First-principles data

Q: What does r2SCAN give for Ru₅Rh₄ (space group I4/mmm, No. 139)?
A: The ρλ figure of merit along the worst transport axis is 7.31 ×10⁻¹⁶ Ω m².

Task: estimate the r2SCAN result for Zr₃CoB₇ (space group Cmcm, No. 63).
Answer: ρλ figure of merit along the worst transport axis 24.2 ×10⁻¹⁶ Ω m²

Task: estimate the r2SCAN result for Pd₂CuGe (space group Cmcm, No. 63).
Answer: ρλ figure of merit along the worst transport axis 12.1 ×10⁻¹⁶ Ω m²

Q: What does r2SCAN give for Ti₂TcGa (space group P4/mmm, No. 123)?
A: The ρλ figure of merit along the worst transport axis is 27.0 ×10⁻¹⁶ Ω m².

Q: What does r2SCAN give for Y₆Rh₂N (space group P2₁/c, No. 14)?
A: The ρλ figure of merit along the worst transport axis is 33.8 ×10⁻¹⁶ Ω m².

Task: estimate the r2SCAN result for Tb₅Au₂Sb (space group I4/mcm, No. 140).
Answer: ρλ figure of merit along the worst transport axis 28.1 ×10⁻¹⁶ Ω m²

Q: What does r2SCAN give for LaTaIr₂Al (space group I-4m2, No. 119)?
A: The ρλ figure of merit along the worst transport axis is 19.1 ×10⁻¹⁶ Ω m².

Q: What does r2SCAN+rVV10 give for Ba₂Ca₂BiSbN (space group I4mm, No. 107)?
A: The ρλ figure of merit along the worst transport axis is 43.8 ×10⁻¹⁶ Ω m².